Calculated properties

According to r²SCAN, Ge$_{\mathrm{i}}$ diffusion in cubic GaAs (path: the lowest for long-range travel, charge +2) (remark: a rival form or path lies close; it may have changed its form; this method missed its lab check) has a migration energy at +2% biaxial strain in the (001) plane for the most favorable orientation of 1.157 eV.
According to r2SCAN+rVV10, the reaction MoO2Cl2 → MoOCl2* + O* at a full inhibitor layer of N,N-dimethylaniline (bound by PhNMe2 → C8H10N* + ½ H2; 2.0 per nm²) on bare (110) face of molybdenum (1.54 nm² surface unit cell) (remark: an unconfirmed saddle) has a q$_B$(reacting O, TS) from Bader charge analysis of -1.15 e.
According to r2SCAN ΔSCF on HSE06 geometries, an O atom (bonded to 2 Si at 1.63 to 1.65 Å with an angle of 132°; 3.3 Å from the defect's centre; 1.8 Å into the amorphous SiO2 from the interface) at an O vacancy (charge 0; 0.4 Å into the Si from the interface) in a stack of SiO$_2$-covered Si(001) strained by 1.5% in biaxial compression (remark: atoms' shifts narrowly missed their lab check; one small model of the interface) has an O 1s CLS vs. mean BE inside defect-free a-SiO$_2$ of -0.76 eV.
At the transition-state theory on optB88-vdW//r2SCAN+rVV10 level, the reaction Hf(MeCp)2Me(OMe) → C14H19HfO* + H* (by C-H scission; Hf(MeCp)2Me(OMe) = methoxo(methyl)bis(methylcyclopentadienyl)hafnium) at a full inhibitor layer of pyridine (bound by pyridine → C5H4N* + ½ H2; 4.7 per nm²) on bare W(110) (1.48 nm² cell, gas at 10 Pa) (remark: not checked against measurements; a product has no bond to the surface, and might desorb; the inhibitors move aside, over an unknown barrier; with estimated vibrations) shows a base-10 logarithm of the reverse rate coefficient in s⁻¹ at 250 °C of -1.9.
According to RPBE on r2SCAN+rVV10 geometries, one Cs atom on defect-free freestanding single-layer 1T-HfS$_2$ (remark: the same calculation in r2SCAN+rVV10 missed its lab check; may not be converged) has a transition-state energy relative to the isolated atom, for passage through the sheet of 5.33 eV.
According to ωB97M-V//ωB97X-D3(BJ), gaseous TaO(NH2) (name: amidooxotantalum) has a Ta 5d character of the excess-electron orbital in the relaxed anion of 60 %, a Ta 6s character of the excess-electron orbital in the relaxed anion of 17 %, an O 2p character of the excess-electron orbital in the relaxed anion of 4 %, a proportion of the additional electron's orbital in the relaxed negative ion not described by the free atoms' occupied shells of 14 % and a √⟨r²⟩ of the excess-electron orbital at the anion's equilibrium structure of 1.8 Å.
According to transition-state theory on r2SCAN+rVV10 (no better than guessing on published processes), the initial uptake of (cyclopentadienyl)tris(dimethylamido)hafnium after the inhibitor butanoic acid (100 Pa; a full layer wherever it stays) on bare W(110) versus amorphous SiO2 with 4.1 OH per nm² (precursor at 10 Pa) (remark: this method missed its lab check on sticking probabilities; first steps on ideal surfaces, not a film's selectivity; one patch of a glass that a learned potential made; the slab has a lower form; this approach missed its lab check on selectivity; uptake on SiO2 is rough; uptake on W(110) is rough) has a log10[uptake rate on W(110) / uptake rate on SiO$_2$] at 150 °C of 4.8, a log10[uptake rate on W(110) / uptake rate on SiO$_2$] at 250 °C of 3.4 and a log10[uptake rate on W(110) / uptake rate on SiO$_2$] at 350 °C of 2.6.
According to DD-PBE0 on HSE06 geometries, carbon in an interstitial position neighboring fluorine in an interstitial position in diamond cubic Si [Fd-3m] (charge 0, spin 1/2, about Cs symmetry, nucleus: Si with 4 Si at 2.32 to 2.36 Å, 3.29 Å from the atom with the most spin, mean of 2 alike) (remark: sensitive to the k-mesh) has a net unpaired spin inside the atomic Voronoi polyhedron of 0.034 electrons.